First-principles data

r2SCAN meta-GGA gives rhombohedral Re1 W3 Zr2 (space group R-3m) (face: (0 2 1)) a (021) surface energy (lowest-energy termination) of 2.19 J/m² and a Φ_(021) (most stable termination) of 3.62 eV.